DFT results

We ran r²SCAN on B in place of Si at the interface of SiO2 on Si(110), abrupt model (1.59×10¹⁴ per cm²) (remark: a nearly equal site gives another shift; energies inside the insulator are largely the cost of charging the slab; an idealized interface; this method failed its lab check) and found that its relative energy when substituting for Si in the bulk-like region of Si (main interface site = 0) is 0.07 eV, its energy change on moving the impurity from the main interface site to a lattice site in the fifth silicon atomic layer is 0.07 eV, its energy for Si-site substitution in the third atomic layer of Si with respect to the main interfacial site is 0.02 eV, its energy at the substitutional site in the second Si atomic layer relative to the main interface site is 0.00 eV, its energy with respect to the main interfacial site when replacing Si in the first atomic layer of silicon is 0.38 eV and its ΔE (substituting for Si in bulk SiO2, relative to the main interface site) is 2.93 eV.